First-principles data

With HSE06, we obtain for Mg substituting for Ga at the TiN(111)/GaN(10-10) interface (3.03·10¹⁴ at./cm²) (remark: the reference site may not be converged; a lone dopant may differ; an idealized interface; the same calculation in r2SCAN failed its lab check on Si and Ge) a segregation energy (from the interior of GaN) of -2.16 eV.
With HSE06, we obtain for Te_Si substitutional impurity at the TiSi(101)∥Si(001) interface (1.69·10¹⁴ at./cm²) (remark: a nearly equal site gives another shift; a lone dopant may differ; an idealized interface; the same calculation in r2SCAN failed its lab check) a segregation energy (from the interior of TiSi) of -1.61 eV, a partition energy (inside TiSi less inside Si) of 0.20 eV and a shift of the electron barrier (doped less clean) of -0.04 eV.
With HSE06, we obtain for Be substituting for Ga at the Pt(311)/GaN(10-10) interface (2.02·10¹⁴ at./cm²) (remark: the reference site may not be converged; an idealized interface; the same calculation in r2SCAN failed its lab check on Si and Ge) a segregation energy (from the interior of GaN) of -1.78 eV.
Calculations on interstitial F at the SiO2/Si(111) interface, abrupt model (1.95·10¹⁴ at./cm²) with HSE06 (remark: another sort of site lies lower; an idealized interface; this method failed its lab check) yield a segregation energy (from the interior of Si) of -1.20 eV.
Calculations on the In-for-Ge or In-for-Si substitution at the heterointerface of SiO2 on (001)-oriented Si0.5Ge0.5 (1.62·10¹⁴ at./cm²) with r2SCAN (remark: an idealized interface; this method failed its lab check) yield a segregation energy (from the interior of Si0.5Ge0.5) of -0.19 eV.
With r2SCAN, we obtain for As in place of Si at the interface of TiN(111) on 4H-SiC(0001) (0.76×10¹⁴ per cm²) (remark: the reference site may not be converged; an idealized interface; this method failed its lab check on Si and Ge) a segregation energy (from the interior of 4H-SiC) of -0.46 eV.
Calculations on Pd substituting for Ni at the NiSi2(110)/Si(110) interface (0.8·10¹⁴ at./cm²) with r2SCAN (remark: another sort of site lies lower; an idealized interface; this method failed its lab check) yield a segregation energy (from the interior of NiSi2) of -0.30 eV and a shift of the electron barrier (doped less clean) of 0.01 eV.
With HSE06, we obtain for Se in place of Ge or Si at the interface of Si0.5Ge0.5 on Ge(001) (1.55×10¹⁴ per cm²) (remark: the alloy is an ordered stand-in) a segregation energy (from the interior of Ge) of -0.18 eV, a segregation energy (from the interior of Si0.5Ge0.5) of 0.04 eV and a partition energy (inside Si0.5Ge0.5 less inside Ge) of -0.22 eV.